DFT results

According to r2SCAN+rVV10, a single SnTe sheet adopting the SnS crystal structure (at -2% biaxial strain, uniform polarization reversal at fixed lattice, s is the path length over all atoms) (remark: not checked against measurements) has a ΔE(s = 0 → 0.03 Å) of 0.3 meV per 4-atom cell, a ΔE(s = 0 → 0.06 Å) of 0.8 meV per 4-atom cell, a ΔE(s = 0 → 0.08 Å) of 1.2 meV per 4-atom cell, a ΔE(s = 0 → 0.11 Å) of 1.4 meV per 4-atom cell and a ΔE(s = 0 → 0.15 Å) of 1.4 meV per 4-atom cell.